First-principles data

Calculations on interstitial Ta in 3R-MoS2 in R3m with HSE06 (remark: this charge state isn't settled) yield a d$_{min}$(Ta–S), q = -1 of 2.34 angstrom.